DFT results

Compound	Symmetry	System	Functional	Remark	Result
Co6BGe2	P-62m, hexagonal	-	PET-OMat-S (machine-learned potential)	-	second-order elastic constant C44 114.6 GPa; Poisson's ratio (Voigt–Reuss–Hill average) 0.311; vL (polycrystal) 5.860 km/s; transverse sound velocity vt of the polycrystalline aggregate 3.068 km/s; Debye temperature from elastic constants 461.6 K
Pt2NiZn	I4/mmm, tetragonal	spins ferromagnetic	PBEsol	doubtful: the average over energy may be far from the value at the Fermi level itself, and can even change the other way	average DOS within approximately ±0.4 eV of the Fermi level 0.915 states/eV per atom
LiCuGeSe3	P1, triclinic	-	r2SCAN	-	atomic volume 22.3 Å^3/atom
ordered Cu2HgSi0.5Ge0.5S2Se2	P1, triclinic	at 8 GPa	N12-SX	-	theoretical minimum direct energy gap 1.290 eV
NaBSe2	I-42d, tetragonal	-	EV93	-	average high-frequency dielectric constant 5.699; long-wavelength refractive index n∞ averaged over polarisation directions 2.387; extraordinary minus ordinary refractive index -0.067
Sb2STe2	P2/m, monoclinic	+2% uniaxial strain along [010], other dimensions held	PET-MAD-S 1.6+D3(BJ) (machine-learned potential)	-	energy relative to the unstrained structure 2.644 meV per atom; axial stress under uniaxial loading (tensile positive) 1.381 GPa
SnTiS2Se2	-	free-standing 2D crystal	LDA	-	theoretical band-gap energy 0.00 eV
CrB2	Cmmm	spins 90° spiral	LDA	-	magnetic moment per atom 0.00 Bohr magnetons per atom